1. Co4Pt4Ni (100) surface (I4/mmm), 7.9 Å film: vdW-DF-C09 work function φ 4.87 eV
2. Ca6Al2O (C2/m), N_{O}, 1 in 4: r2SCAN average DOS within approximately ±0.4 eV of the Fermi level 0.732 states/eV per atom
3. Mo2GaC MAX phase, Co_{Ga}, 1 in 8: r2SCAN average DOS within approximately ±0.4 eV of the Fermi level 0.583 states/eV per atom, near-E_F spin polarization -9.45 %, total spin moment m_s of the cell 2.752 μB, largest atomic spin magnetic moment 2.045 μB
4. Zr6CoSe2 (P31m), neutral Se_{i}, 27-atom cell, from the pure elements: HSE06 (remark: doubtful: it includes the strain energy of another functional's geometry) E_form 2.32 eV